Simulation summary

Within RPBE//r²SCAN+rVV10, the etch step (*O)SiF3 + H2O(g) → *OH + SiF3(OH)(g) (H2O breaking the last Si-O back bond; once the site has reacted with 1 HF) on OH-covered amorphous SiO2 (4.1 nm⁻²) (starting geometry around one Si atom: Si-F bonds of 1.56, 1.57 and 1.57 Å, Si-O bond of 1.59 Å, in a cell of 1.45 nm²) (remark: r2SCAN+rVV10 missed its lab check on barriers; a higher saddle may lie on the way; one patch of a glass that a learned potential made; one site of one small amorphous model; the surface is metastable, as it has a lower form) is found to have an activation energy from the adsorbed state of 1.33 eV, a transition state energy with respect to the separated reactants of 0.92 eV and a reverse activation barrier relative to the adsorbed products of 1.27 eV.